Relaxed structures from a DFT study of these cases, among others:
- the reaction HF(g) → HF(surface, split or whole) on 4H-SiC(0001), with one H on each top Si atom, after adsorbing 1.0 HF per nm²
- the removal of one surface atom as SiF(g) on 4H-SiC(0001), with one H on each top Si atom, after adsorbing 1.0 HF per nm²
- the removal of one surface atom as SiH(g) on 4H-SiC(0001), with one H on each top Si atom
- the reaction HF(g) → HF(surface, split or whole) on 4H-SiC(0001), with one H on each top Si atom, after adsorbing 2.0 HF per nm²
- the removal of one surface atom as SiF(g) on 4H-SiC(0001), with one H on each top Si atom, after adsorbing 2.0 HF per nm²
- the reaction HF(g) → HF(surface, split or whole) on 4H-SiC(0001), with one H on each top Si atom, after adsorbing 3.1 HF per nm²
- the removal of one surface atom as SiF(g) on 4H-SiC(0001), with one H on each top Si atom, after adsorbing 3.1 HF per nm²
- the reaction HF(g) → HF(surface, split or whole) on 4H-SiC(0001), with one H on each top Si atom, after adsorbing 4.1 HF per nm²

They can include metastable forms and reference structures, such as a clean host or a free molecule. Learned potentials proposed many of the starting structures, and made any amorphous part.

The surface at one coverage (C48F6H30Si48), relaxed in r2SCAN+rVV10 with the first 36 atoms held:
132
Lattice="10.6518 0 0 -5.3259 9.2248 0 0 0 30" pbc="T T F"
H 0 0 2
H 5.326 0 2
H 2.663 1.537 2
H 7.989 1.537 2
H 0 3.075 2
H 5.326 3.075 2
H -2.663 4.612 2
H 2.663 4.612 2
H 0 6.15 2
H 5.326 6.15 2
H -2.663 7.687 2
H 2.663 7.687 2
C 0 0 3.098
C 5.326 0 3.098
C 2.663 1.537 3.098
C 7.989 1.537 3.098
C 0 3.075 3.098
C 5.326 3.075 3.098
C -2.663 4.612 3.098
C 2.663 4.612 3.098
C 0 6.15 3.098
C 5.326 6.15 3.098
C -2.663 7.687 3.098
C 2.663 7.687 3.098
Si 3.551 0 3.729
Si 8.877 0 3.729
Si 0.888 1.537 3.729
Si 6.214 1.537 3.729
Si -1.775 3.075 3.729
Si 3.551 3.075 3.729
Si 0.888 4.612 3.729
Si 6.213 4.612 3.729
Si -1.775 6.15 3.729
Si 3.551 6.15 3.729
Si -4.438 7.687 3.729
Si 0.888 7.687 3.729
C 3.554 0.005 5.62
C 0.89 1.543 5.613
C 6.212 1.532 5.612
C 3.546 3.079 5.617
C 8.875 3.068 5.622
C 0.883 4.612 5.617
C 6.218 4.607 5.604
C -1.77 6.146 5.622
C 3.548 6.151 5.618
C -4.433 7.695 5.605
C 0.885 7.687 5.625
C 3.547 9.224 5.625
Si 0.004 0.01 6.235
Si 5.327 3.067 6.227
Si 2.65 4.615 6.246
Si 7.991 4.606 6.247
Si 5.338 6.152 6.206
Si -2.657 7.688 6.239
Si 5.327 0.002 6.26
Si 2.662 1.542 6.252
Si 7.978 1.535 6.26
Si -0.001 3.075 6.253
Si 0.008 6.147 6.264
Si 2.655 7.685 6.259
C 0.008 0.015 8.116
C 2.658 1.544 8.139
C -0.002 3.072 8.139
C 5.321 3.068 8.099
C 2.648 4.617 8.137
C 7.984 4.604 8.131
C 5.349 6.152 8.066
C -2.658 7.687 8.112
C 5.328 0.005 8.152
C 7.964 1.536 8.15
C 0.02 6.143 8.161
C 2.662 7.682 8.159
Si 4.446 4.624 8.637
Si -3.548 6.149 8.742
Si 4.468 7.682 8.675
Si 9.744 1.532 8.758
Si 4.429 1.555 8.776
Si 1.774 3.081 8.796
Si 7.065 3.084 8.786
Si -0.895 4.605 8.773
Si 1.803 6.147 8.848
Si -0.884 7.681 8.759
Si -3.549 9.221 8.759
Si 1.776 9.211 8.819
H 4.486 4.677 10.099
H 4.577 7.64 10.138
C 9.655 1.588 10.627
C -3.514 6.158 10.626
C -0.883 7.662 10.642
C -3.483 9.187 10.642
C 4.39 1.559 10.658
C 1.736 3.063 10.701
C 6.997 3.111 10.685
C -0.921 4.588 10.667
C 1.739 9.217 10.738
C 1.808 6.129 10.78
H 6.108 6.223 10.997
H 10.073 0.688 11.079
H -4.485 9.073 11.058
Si -2.635 7.664 11.237
Si 5.253 0.004 11.272
Si 2.627 1.522 11.298
Si 7.917 1.575 11.294
Si -0.056 3.046 11.255
Si 7.945 4.609 11.296
Si -0.035 6.118 11.294
Si 5.332 2.9 11.58
Si 2.448 4.544 11.641
Si 2.43 7.704 11.662
H 3.905 7.691 11.75
H 4.768 5.288 12.022
C 4.256 4.343 12.248
H 5.12 0.013 12.745
H 2.647 1.517 12.782
H 7.989 1.61 12.772
H 7.944 4.622 12.78
H -0.144 6.119 12.77
F -2.663 7.652 12.837
H 5.748 2.239 12.851
F -0.123 2.964 12.852
H 1.716 4.56 12.94
C 2.023 7.721 13.501
H 2.232 6.7 13.848
H 0.978 7.907 13.751
F 4.452 9.14 13.814
Si 4.317 4.272 14.106
F 3.724 2.903 14.637
F 5.836 4.341 14.562
Si 3.09 8.796 14.568
H 3.61 5.37 14.782
H 7.799 0.823 15.028
F 3.512 7.962 15.85
